DFT results

* Ti2Nb2WRu3 in I4mm: MS-PBEl DOS near EF (about ±0.4 eV) 0.545 states/eV per atom
* K2CdGeSe4 in I-4: TPSSh strong-absorption edge at α = 10 × 10⁴ cm⁻¹ 3.139 eV, R(589 nm) 17.42 %, refractive index at a wavelength of 589 nm 2.433, k (589 nm) 0.000, refractive index at a wavelength of 193 nm 2.045, k (193 nm) 1.631
* SiO₂ in P2₁/c, -2.25% biaxial strain in the (100) plane: TASK me* 0.58 m_0; vs measured: SiO2 (amorphous): electron mass 0.5 m_e (film, tunnelling effective mass, thermally grown thin oxide, Fowler-Nordheim tunnelling)
* GeSb₂Te₄ in R3̄m, +4.5% biaxial strain in the (0001) plane: r2SCAN meta-GGA unit-cell edge length a 4.487 angstrom, lattice constant c 36.82 angstrom, D_calc 6.412 g/cm3, mean nearest-neighbour distance 3.043 angstrom, shortest Sb nearest-neighbour distance 3.074 angstrom, longest Sb–neighbour distance in the first coordination sphere 3.160 angstrom; vs measured: unstrained GeSb2Te4 (stable, layered, R-3m): density 6.467 g/cm³ (calculated from lattice parameters); unstrained GeSb2Te4 (trigonal, R-3m): a = 4.25, c = 41 Å
* Y3TiCo8 in R3m, at 2.5 GPa: PBEsol+DMFT maximum PM-phase persistent d-shell moment 0.362 μ_B, max. d-shell μ_inst 1.653 μ_B, quasiparticle mass enhancement 1.583
* In₃GaTe₂Se₂ in R3m, -2.4% biaxial strain in the (0001) plane: PET-OMat-S+D3(BJ) (machine-learned potential) strain energy 8.385 meV/atom, mean in-plane stress σ∥ (positive = tensile) -1.884 GPa
* In₂AlP₃ in C2/m, +2.25% biaxial strain in the (001) plane, other dimensions held: r2SCAN meta-GGA calculated band gap 0.00 eV
* SrMgCdSi₂ in P4₂/mmc: r2SCAN meta-GGA volume per atom 22.4 Å3/atom
* Sr₂LiAgP₂ in Pmm2: r2SCAN+SOC calculated band gap 0.23 eV
* Mg3PbSe2Te2 in Fmm2: r2SCAN meta-GGA D_calc 4.433 g/cm3, mean nearest-neighbour distance 2.682 angstrom, unit-cell edge length a 8.777 angstrom, unit cell dimension b 9.708 angstrom, lattice constant c 12.19 angstrom, ⟨dNN⟩ (Mg site, 6-fold coordination) 3.211 angstrom
* LaAgS in P4/nmm: WC ΔHf -1.02 eV per atom
* Cs₂CaSnO₄ in P1̄, P-1 order: DFT (PBEsol) (remark: doubtful) direction-averaged hole mass mh (harmonic mean) 1.152 m_0